Cd₂Na₃O₆Sb (space group C2/m, monoclinic)
functional: r²SCAN
mean Bader basin volume (Na): 8.2 Å³
mean Bader basin volume (Cd): 14.6 Å³
mean Bader basin volume (Sb): 9.2 Å³
mean Bader basin volume (O): 14.6 Å³

Ir₂TaTiY (space group I-4m2, tetragonal)
functional: r²SCAN
mean Bader basin volume (Y): 16.1 Å³
mean Bader basin volume (Ti): 10.4 Å³
mean Bader basin volume (Ta): 15.9 Å³
mean Bader basin volume (Ir): 28.3 Å³

BiLi₂NpTe₄ (space group P2/m, monoclinic)
functional: r²SCAN+rVV10
mean Bader basin volume (Li): 4.3 Å³
mean Bader basin volume (Bi): 26.0 Å³
mean Bader basin volume (Np): 23.6 Å³
mean Bader basin volume (Te): 44.7 Å³

MoTe₂ (space group P-6m2, hexagonal)
functional: r²SCAN+rVV10
mean Bader basin volume (Mo): 16.1 Å³
mean Bader basin volume (Te): 31.0 Å³

AlTi₂Zr (space group Amm2, orthorhombic)
functional: r²SCAN
mean Bader basin volume (Zr): 19.6 Å³
mean Bader basin volume (Ti): 15.3 Å³
mean Bader basin volume (Al): 22.7 Å³

Ba₂MnO₆Sn (space group Fm-3m, cubic)
functional: r²SCAN+U
mean Bader basin volume (Ba): 20.4 Å³
mean Bader basin volume (Mn): 6.9 Å³
mean Bader basin volume (Sn): 9.6 Å³
mean Bader basin volume (O): 12.1 Å³

Au₂PdSn₄ (space group C2/m, monoclinic)
functional: r²SCAN
mean Bader basin volume (Pd): 19.7 Å³
mean Bader basin volume (Au): 25.0 Å³
mean Bader basin volume (Sn): 22.9 Å³

Ge₃La₂MgZn₄ (space group P-4m2, tetragonal)
functional: r²SCAN
mean Bader basin volume (La): 23.4 Å³
mean Bader basin volume (Mg): 7.0 Å³
mean Bader basin volume (Zn): 18.5 Å³
mean Bader basin volume (Ge): 24.0 Å³

CoPdPt2 (space group R-3m)
functional: r²SCAN
mean Bader basin volume (Co): 10.4 Å³
mean Bader basin volume (Pd): 14.4 Å³
mean Bader basin volume (Pt): 16.1 Å³

BaNO₂Ta (space group P4/mmm, tetragonal)
functional: r²SCAN
mean Bader basin volume (Ba): 20.9 Å³
mean Bader basin volume (Ta): 9.4 Å³
mean Bader basin volume (O): 12.3 Å³
mean Bader basin volume (N): 14.0 Å³

C₅H₆N₂O₂S (space group P-1, triclinic)
functional: r²SCAN+rVV10
mean Bader basin volume (C): 7.3 Å³
mean Bader basin volume (H): 5.2 Å³
mean Bader basin volume (O): 17.2 Å³
mean Bader basin volume (N): 12.7 Å³
mean Bader basin volume (S): 31.0 Å³

BaAuGa (space group P-6m2)
functional: r²SCAN
mean Bader basin volume (Ba): 27.8 Å³
mean Bader basin volume (Au): 32.4 Å³
mean Bader basin volume (Ga): 24.7 Å³

BaRhZn₄ (space group Pmma, orthorhombic)
functional: r²SCAN
mean Bader basin volume (Ba): 28.7 Å³
mean Bader basin volume (Rh): 21.1 Å³
mean Bader basin volume (Zn): 18.4 Å³

PtV₅ (space group C2/m, monoclinic)
functional: r²SCAN
mean Bader basin volume (V): 11.9 Å³
mean Bader basin volume (Pt): 21.0 Å³

AuGe₂In₆ (space group P-62m, hexagonal)
functional: r²SCAN
mean Bader basin volume (Au): 25.4 Å³
mean Bader basin volume (In): 22.9 Å³
mean Bader basin volume (Ge): 24.5 Å³

Ba₂Mg₂Sr₃ (space group Cmmm, orthorhombic)
functional: r²SCAN
mean Bader basin volume (Ba): 49.0 Å³
mean Bader basin volume (Sr): 41.4 Å³
mean Bader basin volume (Mg): 59.2 Å³

C₁₆H₁₈O₃ (space group P2₁, monoclinic)
functional: r²SCAN+rVV10
mean Bader basin volume (C): 9.2 Å³
mean Bader basin volume (H): 6.3 Å³
mean Bader basin volume (O): 15.5 Å³

As₂CuTb (space group P4/nmm, tetragonal)
functional: r²SCAN
mean Bader basin volume (Tb): 16.4 Å³
mean Bader basin volume (Cu): 12.8 Å³
mean Bader basin volume (As): 22.8 Å³

GaOCl (space group Pmmn)
functional: r²SCAN+rVV10
mean Bader basin volume (Ga): 7.8 Å³
mean Bader basin volume (O): 12.0 Å³
mean Bader basin volume (Cl): 27.8 Å³

O₆SnTiZr (space group P4₂nm, tetragonal)
functional: r²SCAN
mean Bader basin volume (Zr): 10.0 Å³
mean Bader basin volume (Ti): 6.9 Å³
mean Bader basin volume (Sn): 9.9 Å³
mean Bader basin volume (O): 13.2 Å³

GeIn₃Sr₂ (space group Pmm2, orthorhombic)
functional: r²SCAN
mean Bader basin volume (Sr): 22.2 Å³
mean Bader basin volume (In): 35.0 Å³
mean Bader basin volume (Ge): 34.3 Å³

Dy₃Ga₉Pd₂ (space group Immm, orthorhombic)
functional: r²SCAN
mean Bader basin volume (Dy): 16.9 Å³
mean Bader basin volume (Pd): 19.6 Å³
mean Bader basin volume (Ga): 17.7 Å³

GePdY₂ (space group Amm2, orthorhombic)
functional: r²SCAN
mean Bader basin volume (Y): 16.5 Å³
mean Bader basin volume (Pd): 29.3 Å³
mean Bader basin volume (Ge): 29.1 Å³

MnIn2Se3S (space group P1)
functional: r²SCAN+rVV10
mean Bader basin volume (Mn): 15.1 Å³
mean Bader basin volume (In): 20.3 Å³
mean Bader basin volume (Se): 33.9 Å³
mean Bader basin volume (S): 30.8 Å³

As₂Te₅ (space group C2/m, monoclinic)
functional: r²SCAN+rVV10
mean Bader basin volume (As): 22.9 Å³
mean Bader basin volume (Te): 34.4 Å³

Al₉Pd₃Sc₂ (space group C2/c, monoclinic)
functional: r²SCAN
mean Bader basin volume (Sc): 12.3 Å³
mean Bader basin volume (Pd): 32.3 Å³
mean Bader basin volume (Al): 11.7 Å³

Zn2InF8 (space group P-1)
functional: r²SCAN+rVV10
mean Bader basin volume (Zn): 8.4 Å³
mean Bader basin volume (In): 11.0 Å³
mean Bader basin volume (F): 13.9 Å³

Ba₅HP₃ (space group P6₃/mcm, hexagonal)
functional: r²SCAN+rVV10
mean Bader basin volume (Ba): 28.4 Å³
mean Bader basin volume (P): 39.0 Å³
mean Bader basin volume (H): 15.1 Å³

Al₂Ca₂Zn (space group C2/m, monoclinic)
functional: r²SCAN
mean Bader basin volume (Ca): 15.7 Å³
mean Bader basin volume (Zn): 28.0 Å³
mean Bader basin volume (Al): 30.6 Å³

Cr₂Ni₃O₂₄P₆V (space group R3, rhombohedral)
functional: r²SCAN+U
mean Bader basin volume (Ni): 8.3 Å³
mean Bader basin volume (Cr): 8.5 Å³
mean Bader basin volume (V): 6.4 Å³
mean Bader basin volume (P): 2.9 Å³
mean Bader basin volume (O): 14.4 Å³

MnTiTe4 (space group P2/m)
functional: r²SCAN+rVV10
mean Bader basin volume (Mn): 12.3 Å³
mean Bader basin volume (Ti): 10.8 Å³
mean Bader basin volume (Te): 35.7 Å³

AlKMgSb₂ (space group C2/m, monoclinic)
functional: r²SCAN+rVV10
mean Bader basin volume (K): 24.1 Å³
mean Bader basin volume (Mg): 7.2 Å³
mean Bader basin volume (Al): 12.0 Å³
mean Bader basin volume (Sb): 55.9 Å³